Computed values

lithium sodium sulfate in I4̄, #82 was studied in HSE, where its calculated direct band gap equals 8.28 eV.
Cs2Ag3I7 in Pm was studied in HSE, where its calculated direct band gap equals 1.48 eV.